Computed values

Formula & Space group & System & Theory & Result \\
\hline
Ir3Mn & I4/mmm & neutral Mn vacancy (V_{Mn}), 32-atom supercell & r2SCAN & mean outward shift of the defect site's first shell of neighbours -0.028 Å; largest shift of a host atom 0.041 Å \\
ordered Sn0.375Si0.625 & P3m1 & neutral Sn vacancy (V_{Sn}) (next to 1 Si and 3 Sn), 32-atom supercell & r2SCAN & mean outward shift of the defect site's first shell of neighbours -0.475 Å; largest shift of a host atom 0.576 Å \\
GaFeV3Se8 & R3m & neutral vanadium vacancy (Vac_{V}), 26-atom supercell & r2SCAN & mean outward shift of the defect site's first shell of neighbours -0.004 Å \\
Ni2CeP2 & I4/mmm & neutral P vacancy (V_{P}), 25-atom supercell & r2SCAN & mean outward shift of the defect site's first shell of neighbours 0.060 Å; largest shift of a host atom 0.075 Å \\
Au2YSi2 & I4/mmm & neutral Y vacancy (V_{Y}), 25-atom supercell & r2SCAN & mean outward shift of the defect site's first shell of neighbours -0.005 Å; largest shift of a host atom 0.037 Å \\
Ge4S2SeTe & R3m & neutral Se on the Te site (Se_{Te}), 32-atom supercell & r2SCAN & mean outward shift of the defect site's first shell of neighbours -0.054 Å; largest shift of a host atom 0.092 Å \\
MoWS2Te2 & Pm & neutral W vacancy (V_{W}) (site 1 of 2), 24-atom supercell & r²SCAN+rVV10 & mean outward shift of the defect site's first shell of neighbours -0.021 Å; largest shift of a host atom 0.289 Å \\
Cd3Hg3S2Te4 & Pm & neutral Te vacancy (site 2 of 4), 24-atom cell & r2SCAN & mean outward shift of the defect site's first shell of neighbours -0.127 Å; largest shift of a host atom 1.274 Å \\
Pt4ScMgSi2 & Amm2 & neutral Pt on the Si site (Pt_{Si}) (6-fold site), 24-atom supercell & r2SCAN & mean outward shift of the defect site's first shell of neighbours 0.196 Å; largest shift of a host atom 0.236 Å \\
Cr2ZnTe4 & Fd-3m & neutral Zn on the Cr site (Zn_{Cr}), 28-atom supercell & r2SCAN & mean outward shift of the defect site's first shell of neighbours 0.047 Å; largest shift of a host atom 0.064 Å \\
ordered Ta0.125Nb0.875 & I4/mmm & neutral Nb on the Ta site (Nb_{Ta}), 32-atom supercell & r2SCAN & mean outward shift of the defect site's first shell of neighbours -0.006 Å; largest shift of a host atom 0.022 Å \\
Mo2Ru4CuAl & R-3m & neutral Mo vacancy, 32-atom cell & r2SCAN & mean outward shift of the defect site's first shell of neighbours -0.016 Å; largest shift of a host atom 0.096 Å \\
VBr2I & Cmcm & neutral Br vacancy, 32-atom cell & r²SCAN+D3(BJ) & mean outward shift of the defect site's first shell of neighbours 0.322 Å; largest shift of a host atom 0.326 Å \\
GaSb & P42/mnm & neutral Sb vacancy (V_{Sb}), 32-atom supercell & r2SCAN & mean outward shift of the defect site's first shell of neighbours -0.118 Å; largest shift of a host atom 0.647 Å \\
Rh5FeTi2B2 & P4/mbm & neutral Rh vacancy (V_{Rh}) (4-fold site), 40-atom supercell & r2SCAN & mean outward shift of the defect site's first shell of neighbours -0.090 Å; largest shift of a host atom 0.152 Å \\
Zn5HgS4Se2 & P1 & neutral Hg on the S site (Hg_{S}) (site 1 of 4), 24-atom supercell & r2SCAN & mean outward shift of the defect site's first shell of neighbours 0.177 Å; largest shift of a host atom 0.522 Å \\
Al4Pd4Ca3 & I-42m & neutral Al vacancy (V_{Al}), 33-atom supercell & r2SCAN & mean outward shift of the defect site's first shell of neighbours -0.304 Å; largest shift of a host atom 0.694 Å \\
Te3Se4 & C2/m & neutral Se vacancy (V_{Se}) (3-fold site), 35-atom supercell & r²SCAN+D3(BJ) & mean outward shift of the defect site's first shell of neighbours -0.285 Å; largest shift of a host atom 1.295 Å \\
AlGa7N6P2 & Pm & neutral P vacancy (V_{P}) (next to 4 Ga), 32-atom supercell & r2SCAN & mean outward shift of the defect site's first shell of neighbours -0.209 Å; largest shift of a host atom 0.409 Å \\
Rh5PtAl6 & Cmmm & neutral Al vacancy (next to 6 Al, 1 Pt and 7 Rh), 36-atom cell & r2SCAN & mean outward shift of the defect site's first shell of neighbours -0.012 Å; largest shift of a host atom 0.081 Å \\
Ni4MgO8 & R-3m & neutral Ni vacancy (V_{Ni}) (site 2 of 2), 26-atom supercell & r2SCAN & mean outward shift of the defect site's first shell of neighbours 0.057 Å; largest shift of a host atom 0.061 Å \\
PtRu & R-3m & neutral Pt vacancy (V_{Pt}), 32-atom supercell & r2SCAN & mean outward shift of the defect site's first shell of neighbours -0.058 Å; largest shift of a host atom 0.096 Å \\
Ni3RuSi8 & Fmmm & neutral Ni vacancy (V_{Ni}) (site 2 of 2), 24-atom supercell & r2SCAN & mean outward shift of the defect site's first shell of neighbours -0.071 Å; largest shift of a host atom 0.123 Å \\
In2Pd4CaSr & P-6m2 & neutral In vacancy (V_{In}), 32-atom supercell & r2SCAN & mean outward shift of the defect site's first shell of neighbours -0.044 Å; largest shift of a host atom 0.082 Å \\
Li4SrBi2 & R-3m & neutral Sr vacancy, 49-atom cell & r2SCAN & mean outward shift of the defect site's first shell of neighbours -0.444 Å; largest shift of a host atom 1.160 Å \\
AlNb3C & Cmcm & neutral C vacancy (V_{C}), 30-atom supercell & r2SCAN & mean outward shift of the defect site's first shell of neighbours 0.000 Å; largest shift of a host atom 0.207 Å \\
Ir4TiLa2P3 & P-4m2 & neutral Ti on the Ir site (Ti_{Ir}) (site 3 of 3), 30-atom supercell & r2SCAN & mean outward shift of the defect site's first shell of neighbours -0.014 Å; largest shift of a host atom 0.122 Å \\
TiHf5N5 & C2/m & neutral N vacancy (V_{N}) (site 3 of 3), 33-atom supercell & r2SCAN & mean outward shift of the defect site's first shell of neighbours 0.024 Å; largest shift of a host atom 0.071 Å \\
Hf₃Zr₃AlBi₂ & #189 & neutral aluminum-on-bismuth antisite defect, periodic cell with 27 atoms & r2SCAN & mean outward shift of the defect site's first shell of neighbours -0.081 Å; largest shift of a host atom 0.092 Å \\
Al10CuAgMo4 & Pmmm & neutral Cu on the Mo site (Cu_{Mo}) (site 2 of 3), 32-atom supercell & r2SCAN & mean outward shift of the defect site's first shell of neighbours -0.012 Å; largest shift of a host atom 0.213 Å \\
Ba2LiNaH6 & P4/mmm & neutral Ba on the Li site (Ba_{Li}), 40-atom supercell & r2SCAN & mean outward shift of the defect site's first shell of neighbours 0.233 Å; largest shift of a host atom 1.265 Å \\
KB2TaO6 & Pmn21 & neutral K vacancy (V_{K}), 40-atom supercell & r2SCAN & mean outward shift of the defect site's first shell of neighbours 0.176 Å; largest shift of a host atom 0.438 Å \\